Computed values

ωB97M-V//ωB97X-D3(BJ) predicts that Br⁺ elimination from NiBr(NH$_2$)⁺ in vacuum to yield Ni(NH$_2$) (remark: not checked against measurements; a ground state's spin is unsure; spin-contaminated) has a reaction energy for dissociation at 0 K of 5.88 eV.
ωB97M-V//ωB97X-D3(BJ) gives the gas-phase dissociation Cp⁺ → C5H4⁺ (SMILES [C]1C=CC=C1) + H (parent molecule: cyclopentadienyl radical) (remark: not checked against measurements) a reaction energy for dissociation at 0 K of 5.09 eV.
ωB97M-V//ωB97X-D3(BJ) predicts that the gas-phase dissociation B2Br4⁻ → BBr2BBr⁻ + Br (parent molecule: diboron tetrabromide) (remark: not checked against measurements; a ground state's spin is unsure) has a reaction energy for dissociation at 0 K of 4.17 eV.
ωB97M-V//ωB97X-D3(BJ) gives the gas-phase dissociation SnF4(NMe3)⁺ (in loosely held pieces) → SnF3(NMe3) + F⁺ (remark: not checked against measurements) a reaction energy for dissociation at 0 K of 13.24 eV.
ωB97M-V//ωB97X-D3(BJ) predicts that the gas-phase dissociation TiCpBr2⁻ → TiCpBr + Br⁻ (remark: not checked against measurements) has a reaction energy for dissociation at 0 K of 2.12 eV.
ωB97M-V//ωB97X-D3(BJ) predicts that the reaction C$_5$F$_{10}$O⁺(g) → (CF$_3$)$_2$CFC(O)CF$_2$⁺(g) + F(g) (parent molecule: perfluoro(3-methyl-2-butanone)) (remark: not checked against measurements) has a reaction energy for dissociation at 0 K of 2.89 eV.
ωB97M-V//ωB97X-D3(BJ) predicts that the reaction ZrF$_3$Cl⁺(g) → ZrF$_3$⁺(g) + Cl(g) (remark: not checked against measurements) has a reaction energy for dissociation at 0 K of 1.11 eV.
ωB97M-V//ωB97X-D3(BJ) predicts that the reaction AsS⁺(g) → As(g) + S⁺(g) (remark: not checked against measurements) has a reaction energy for dissociation at 0 K of 6.51 eV.